Relaxed structures from a DFT study of Br2 adsorbed on bare monoclinic ZrO2(-111)

They can include metastable forms and reference structures, such as a clean host or a free molecule. Learned potentials proposed many of the starting structures, and made any amorphous part.

A slab (Br2O72Zr36), relaxed in r2SCAN+rVV10 with the first 36 atoms held:
110
Lattice="11.9703 0 0 -4.9808 11.1149 0 0 0 26" pbc="T T F"
O 8.003 3.232 5
O 2.352 6.937 5
O -3.298 10.642 5
O 10.682 0.442 5.446
O 5.032 4.147 5.446
O -0.619 7.852 5.446
O 4.436 0.532 5.537
O -1.214 4.237 5.537
O 5.106 7.942 5.537
O 8.232 0.659 5.926
Zr 9.528 2.347 5.899
O 2.582 4.364 5.926
Zr 3.877 6.052 5.899
O -3.069 8.069 5.926
Zr -1.773 9.757 5.899
O 1.8 2.027 6.142
O 8.12 5.732 6.142
O 2.47 9.437 6.142
Zr 3.832 2.599 6.155
Zr -1.819 6.304 6.155
Zr 4.501 10.009 6.155
Zr 6.307 0.128 6.431
Zr 0.589 0.353 6.428
Zr 0.657 3.833 6.431
Zr 6.909 4.058 6.428
Zr 6.976 7.538 6.431
Zr 1.258 7.763 6.428
O 5.876 2.143 6.948
O 0.226 5.848 6.948
O 6.546 9.553 6.948
O -0.562 2.257 7.149
O 5.758 5.962 7.149
O 0.108 9.667 7.149
O 8.593 3.098 7.498
O 2.943 6.803 7.498
O -2.708 10.508 7.498
O 3.767 2.955 8.138
O -1.88 6.65 8.13
O 4.444 10.362 8.14
O 6.699 0.213 8.513
O 1.042 3.908 8.519
O 7.357 7.63 8.508
O 0.249 0.31 8.728
O 6.557 4.01 8.737
O 0.913 7.714 8.745
Zr 5.538 2.072 9.042
Zr 6.205 9.476 9.048
Zr -0.09 5.772 9.059
O 4.256 0.465 9.193
O -1.385 4.168 9.245
O 4.916 7.888 9.223
Zr -0.29 2.288 9.296
Zr 6.04 6.012 9.312
Zr 0.404 9.7 9.299
Zr 8.605 3.613 9.501
Zr 2.956 7.297 9.543
Zr -2.672 10.997 9.484
O 9.728 1.726 9.575
O 4.096 5.427 9.595
O -1.555 9.132 9.602
Zr -2.859 7.532 9.742
Zr 8.449 0.128 9.761
Zr 2.798 3.866 9.772
O 1.786 1.878 10.079
O 8.089 5.599 10.068
O 2.466 9.296 10.085
O 7.298 1.989 10.299
O 1.656 5.684 10.307
O -4.001 9.396 10.294
O -1.129 6.642 10.623
O 4.55 2.925 10.654
O 5.276 10.403 10.662
O 6.068 6.547 11.329
O 0.447 10.238 11.313
O -0.276 2.658 11.379
O 8.948 3.636 11.629
O -2.395 11.056 11.627
O 3.25 7.331 11.699
O 8.139 0.069 11.86
O 2.414 3.723 11.863
O -3.181 7.47 11.854
Zr 1.555 1.752 12.241
Zr 7.694 2.053 12.382
Zr 7.704 5.583 12.388
Zr 2.121 9.215 12.393
Zr -3.613 9.473 12.379
Zr 2.059 5.762 12.514
O 0.826 7.573 12.477
Zr 4.544 3.276 12.627
O 6.586 3.855 12.616
Zr -1.145 6.998 12.597
Zr 5.221 10.739 12.64
O 0.039 5.191 12.69
O 0.282 0.219 12.784
Zr -1.295 3.597 12.827
O 5.807 1.513 12.937
O 6.45 8.967 12.872
Zr -0.485 10.928 12.928
O 4.112 5.238 12.999
Zr 5.082 7.263 12.98
O 3.317 1.697 13.338
O 9.591 1.723 13.299
O -2.358 5.435 13.348
O -1.741 9.085 13.253
O 4.033 9.234 13.297
O 6.661 6.393 13.83
O 1.015 10.026 13.818
O 0.471 2.754 13.961
Br 1.482 3.991 14.898
Br 2.755 6.959 15.004

A slab (Br2O72Zr36), relaxed in r2SCAN+rVV10 with the first 36 atoms held:
110
Lattice="11.9703 0 0 -4.9808 11.1149 0 0 0 26" pbc="T T F"
O 8.003 3.232 5
O 2.352 6.937 5
O -3.298 10.642 5
O 10.682 0.442 5.446
O 5.032 4.147 5.446
O -0.619 7.852 5.446
O 4.436 0.532 5.537
O -1.214 4.237 5.537
O 5.106 7.942 5.537
O 8.232 0.659 5.926
Zr 9.528 2.347 5.899
O 2.582 4.364 5.926
Zr 3.877 6.052 5.899
O -3.069 8.069 5.926
Zr -1.773 9.757 5.899
O 1.8 2.027 6.142
O 8.12 5.732 6.142
O 2.47 9.437 6.142
Zr 3.832 2.599 6.155
Zr -1.819 6.304 6.155
Zr 4.501 10.009 6.155
Zr 6.307 0.128 6.431
Zr 0.589 0.353 6.428
Zr 0.657 3.833 6.431
Zr 6.909 4.058 6.428
Zr 6.976 7.538 6.431
Zr 1.258 7.763 6.428
O 5.876 2.143 6.948
O 0.226 5.848 6.948
O 6.546 9.553 6.948
O -0.562 2.257 7.149
O 5.758 5.962 7.149
O 0.108 9.667 7.149
O 8.593 3.098 7.498
O 2.943 6.803 7.498
O -2.708 10.508 7.498
O 3.775 2.952 8.14
O -1.883 6.661 8.138
O 4.44 10.356 8.13
O 6.687 0.221 8.507
O 1.048 3.918 8.513
O 7.362 7.613 8.519
O 0.243 0.304 8.745
O 6.569 4.015 8.728
O 0.906 7.715 8.737
Zr 5.536 2.066 9.048
Zr -0.113 5.777 9.042
Zr 6.23 9.477 9.058
O 4.246 0.478 9.222
O -1.395 4.17 9.192
O 4.934 7.873 9.244
Zr -0.266 2.29 9.299
Zr 6.029 5.993 9.296
Zr 0.39 9.717 9.312
Zr 8.629 3.587 9.484
Zr 2.955 7.318 9.501
Zr -2.695 11.002 9.543
O 9.745 1.722 9.602
O 4.078 5.431 9.576
O -1.554 9.132 9.596
Zr 8.442 0.122 9.742
Zr 2.799 3.833 9.761
Zr -2.853 7.571 9.772
O 1.797 1.886 10.085
O 8.106 5.583 10.079
O 2.438 9.304 10.067
O 7.3 1.986 10.294
O 1.647 5.694 10.299
O -3.994 9.389 10.307
O 5.19 10.346 10.624
O 4.606 2.993 10.662
O -1.101 6.63 10.654
O -0.222 2.83 11.312
O 0.418 10.254 11.329
O 6.044 6.365 11.378
O 8.906 3.647 11.626
O 3.298 7.341 11.629
O -2.4 11.036 11.699
O 8.12 0.06 11.854
O 2.489 3.774 11.86
O -3.236 7.429 11.863
Zr 7.875 5.457 12.24
Zr 1.452 1.806 12.393
Zr 7.688 2.063 12.379
Zr 2.043 5.759 12.382
Zr 2.053 9.289 12.389
O 0.156 0.165 12.473
Zr -3.591 9.467 12.515
Zr 4.551 3.329 12.64
Zr -1.106 6.981 12.627
O 0.935 7.561 12.614
Zr 5.175 10.703 12.597
O 6.36 8.897 12.697
O 6.602 3.924 12.781
Zr 5.024 7.301 12.827
O 5.781 1.558 12.873
Zr -1.155 3.519 12.927
O 0.157 5.22 12.938
O -1.538 8.944 13.002
Zr -0.569 10.969 12.981
O 9.56 1.675 13.253
O 3.364 1.824 13.297
O -2.334 5.402 13.338
O 3.941 5.429 13.299
O 3.961 9.139 13.347
O 0.345 2.616 13.818
O 1.01 10.098 13.831
O 6.79 6.456 13.958
Br 7.803 7.688 14.899
Br -2.903 10.665 15.003

A slab (Br2O72Zr36), relaxed in r2SCAN+rVV10 with the first 36 atoms held:
110
Lattice="11.9703 0 0 -4.9808 11.1149 0 0 0 26" pbc="T T F"
O 8.003 3.232 5
O 2.352 6.937 5
O -3.298 10.642 5
O 10.682 0.442 5.446
O 5.032 4.147 5.446
O -0.619 7.852 5.446
O 4.436 0.532 5.537
O -1.214 4.237 5.537
O 5.106 7.942 5.537
O 8.232 0.659 5.926
Zr 9.528 2.347 5.899
O 2.582 4.364 5.926
Zr 3.877 6.052 5.899
O -3.069 8.069 5.926
Zr -1.773 9.757 5.899
O 1.8 2.027 6.142
O 8.12 5.732 6.142
O 2.47 9.437 6.142
Zr 3.832 2.599 6.155
Zr -1.819 6.304 6.155
Zr 4.501 10.009 6.155
Zr 6.307 0.128 6.431
Zr 0.589 0.353 6.428
Zr 0.657 3.833 6.431
Zr 6.909 4.058 6.428
Zr 6.976 7.538 6.431
Zr 1.258 7.763 6.428
O 5.876 2.143 6.948
O 0.226 5.848 6.948
O 6.546 9.553 6.948
O -0.562 2.257 7.149
O 5.758 5.962 7.149
O 0.108 9.667 7.149
O 8.593 3.098 7.498
O 2.943 6.803 7.498
O -2.708 10.508 7.498
O 3.775 2.951 8.139
O -1.873 6.665 8.139
O 4.441 10.369 8.134
O 6.691 0.216 8.51
O 1.046 3.918 8.511
O 7.361 7.62 8.51
O 0.241 0.306 8.735
O 6.565 4.01 8.738
O 0.911 7.713 8.738
Zr 5.543 2.068 9.049
Zr -0.107 5.771 9.048
Zr 6.207 9.481 9.052
O 4.252 0.472 9.213
O -1.4 4.179 9.189
O 4.921 7.88 9.207
Zr -0.277 2.289 9.29
Zr 6.043 5.996 9.289
Zr 0.395 9.701 9.291
Zr 8.62 3.613 9.516
Zr 2.967 7.314 9.517
Zr -2.684 11.012 9.518
O 9.742 1.728 9.611
O 4.086 5.426 9.596
O -1.555 9.128 9.608
Zr 8.451 0.127 9.759
Zr 2.801 3.832 9.756
Zr -2.851 7.538 9.757
O 1.785 1.883 10.077
O 8.104 5.604 10.077
O 2.445 9.304 10.075
O 7.298 1.981 10.298
O 1.647 5.684 10.298
O -4.002 9.389 10.274
O 4.573 2.951 10.67
O -1.083 6.637 10.672
O 5.209 10.351 10.656
O -0.241 2.837 11.301
O 6.057 6.475 11.313
O 0.416 10.208 11.319
O 8.905 3.647 11.653
O 3.254 7.345 11.656
O -2.379 11.027 11.679
O 8.116 0.057 11.869
O 2.467 3.759 11.855
O -3.169 7.48 11.868
Zr 1.435 1.84 12.367
Zr 7.694 2.077 12.376
Zr 7.751 5.554 12.382
Zr 2.042 5.769 12.378
Zr 2.104 9.252 12.385
Zr -3.635 9.483 12.374
O 0.188 0.185 12.526
Zr 4.512 3.312 12.651
O 6.552 3.879 12.689
Zr -1.122 6.978 12.654
O 0.898 7.573 12.671
Zr 5.17 10.711 12.654
O 6.398 8.945 12.775
O 5.766 1.546 12.882
Zr -1.186 3.542 12.908
O 0.12 5.236 12.906
Zr 5.129 7.265 12.903
Zr -0.494 10.992 12.913
O 9.553 1.68 13.276
O 3.906 5.366 13.275
O -1.696 9.047 13.333
O 3.317 1.765 13.354
O -2.336 5.448 13.361
O 3.972 9.152 13.37
O 0.337 2.64 13.801
O 6.668 6.404 13.806
O 1.019 10.089 13.814
Br -3.326 9.74 15.12
Br 6.579 10.546 15.964

A slab (Br2O72Zr36), relaxed in r2SCAN+rVV10 with the first 36 atoms held:
110
Lattice="11.9703 0 0 -4.9808 11.1149 0 0 0 26" pbc="T T F"
O 8.003 3.232 5
O 2.352 6.937 5
O -3.298 10.642 5
O 10.682 0.442 5.446
O 5.032 4.147 5.446
O -0.619 7.852 5.446
O 4.436 0.532 5.537
O -1.214 4.237 5.537
O 5.106 7.942 5.537
O 8.232 0.659 5.926
Zr 9.528 2.347 5.899
O 2.582 4.364 5.926
Zr 3.877 6.052 5.899
O -3.069 8.069 5.926
Zr -1.773 9.757 5.899
O 1.8 2.027 6.142
O 8.12 5.732 6.142
O 2.47 9.437 6.142
Zr 3.832 2.599 6.155
Zr -1.819 6.304 6.155
Zr 4.501 10.009 6.155
Zr 6.307 0.128 6.431
Zr 0.589 0.353 6.428
Zr 0.657 3.833 6.431
Zr 6.909 4.058 6.428
Zr 6.976 7.538 6.431
Zr 1.258 7.763 6.428
O 5.876 2.143 6.948
O 0.226 5.848 6.948
O 6.546 9.553 6.948
O -0.562 2.257 7.149
O 5.758 5.962 7.149
O 0.108 9.667 7.149
O 8.593 3.098 7.498
O 2.943 6.803 7.498
O -2.708 10.508 7.498
O 3.774 2.954 8.139
O -1.874 6.672 8.139
O 4.448 10.385 8.125
O 6.688 0.221 8.507
O 1.047 3.913 8.514
O 7.368 7.62 8.508
O 0.246 0.31 8.741
O 6.565 4.012 8.733
O 0.912 7.716 8.738
Zr 5.537 2.066 9.05
Zr -0.11 5.78 9.047
Zr 6.223 9.477 9.055
O 4.244 0.473 9.21
O -1.4 4.179 9.188
O 4.924 7.88 9.182
Zr -0.28 2.293 9.301
Zr 6.047 6.001 9.286
Zr 0.397 9.708 9.291
Zr 8.615 3.621 9.505
Zr 2.972 7.32 9.514
Zr -2.691 10.986 9.523
O 9.75 1.733 9.63
O 4.09 5.428 9.595
O -1.547 9.133 9.613
Zr 8.448 0.13 9.74
Zr 2.807 3.848 9.75
Zr -2.859 7.551 9.772
O 1.793 1.878 10.095
O 8.104 5.607 10.074
O 2.454 9.307 10.061
O 7.301 1.992 10.294
O 1.65 5.687 10.294
O -3.989 9.382 10.288
O 5.17 10.314 10.622
O 4.575 2.954 10.665
O -1.092 6.64 10.67
O -0.211 2.885 11.324
O 6.059 6.503 11.301
O 0.465 10.265 11.301
O 8.93 3.66 11.643
O 3.271 7.346 11.646
O -2.38 11.049 11.701
O 2.464 3.75 11.849
O 8.14 0.075 11.861
O -3.197 7.492 11.881
O 0.166 0.22 12.27
Zr 1.506 1.794 12.28
Zr 7.694 2.078 12.372
Zr 7.742 5.583 12.378
Zr 2.045 5.763 12.375
Zr 2.131 9.253 12.368
Zr -3.597 9.478 12.479
Zr 4.531 3.324 12.645
O 6.564 3.893 12.638
Zr -1.108 7.022 12.644
O 0.921 7.568 12.63
Zr 5.191 10.727 12.595
O 6.398 8.973 12.746
O 5.798 1.56 12.924
Zr -1.255 3.603 12.854
O 0.137 5.215 12.93
Zr 5.13 7.295 12.893
Zr -0.472 10.958 12.916
O -1.582 9.029 13.138
O 9.594 1.725 13.257
O 3.342 1.771 13.311
O 3.912 5.362 13.259
O -2.332 5.452 13.335
O 3.989 9.169 13.35
O 6.659 6.414 13.796
O 1.054 10.073 13.802
O 0.358 2.708 13.907
Br 0.61 1.063 14.989
Br -3.735 9.616 15.385
